* cubic CaLu2O4 (Fd-3m): r2SCAN mean electron effective mass 0.41 m_e
* trigonal LiNaTe2Zn (P3m1), biaxially strained by +1.5% in the (0001) plane: mTASK mean electron effective mass 0.19 m_e
* triclinic C5H5NS3 (P-1): LDA mean electron effective mass 1.05 m_e
* orthorhombic Mg2S5Zn3 (Imm2), -0.5% [010] uniaxial strain: PBEsol mean electron effective mass 0.20 m_e